DFT results

Task: estimate the rev-vdW-DF2 result for the band of the antisymmetric C-H stretch of CH3 bonded to N (the 3rd highest in wavenumber of 3 such; one mode per cell) at the reacting site after the step Hf-O-H* + SiH(NMe2)3 → Hf-O-SiH(NMe2)2* + HNMe2 (earlier: HfCl4 binds at O-H and loses Cl as HCl, then H2O replaces the grafted group's Cl with OH, releasing HCl (three times)) on low-cristobalite SiO<sub>2</sub>(101) (single-silanol coverage: 4.9 nm⁻²) (simulation cell of 1.6 nm²) (remark: such values missed their lab check in r2SCAN+rVV10; the product may have lower forms).
Answer: harmonic wavenumber 2924 cm-1